Computed values

Interstitial Te in La3Al5O12 (Ia-3d) was studied in r2SCAN, against HSE06's band edges, where its defect's donor level, below the conduction-band bottom equals 2.17 eV, its defect's acceptor level, above the valence-band top equals 4.39 eV and its defect's deepest level, from the nearer band edge equals 2.17 eV. A Be_i center in tetragonal MgZnSn2As4 (I-4) was studied in a hydrogen-like model (on r2SCAN+rVV10's band mass) (remark: a hydrogen-like estimate), where its defect's donor level, below the conduction-band bottom equals 0.01 eV and its defect's deepest level, from the nearer band edge equals 0.02 eV.